Al2BAs3 (space group P3m1), at 1.5 GPa by DFT (r2SCAN) => lowest optical phonon at the zone centre (negative if imaginary) 68.76 cm⁻¹, mean lattice thermal conductivity at 300 K 39.18 W/(m K), lattice thermal conductivity across the c axis at 300 K 40.99 W/(m K), lattice thermal conductivity along the c axis at 300 K 35.56 W/(m K), mean lattice thermal conductivity at 300 K with a single isotope of each element 39.41 W/(m K)
trigonal S5TeZr3 (space group P3m1), at 1.5 GPa by rVV10 => lowest optical phonon at the zone centre (negative if imaginary) 27.16 cm⁻¹
cubic ZrPt7 intermetallic (space group Fm-3m) by MACE-MPA-0 (machine-learned potential) => lowest optical phonon at the zone centre (negative if imaginary) 70.13 cm⁻¹
Ni3PdTl8 (space group Pm-3m) by hybrid DFT (HSE06) => lowest optical phonon at the zone centre (negative if imaginary) 30.78 cm⁻¹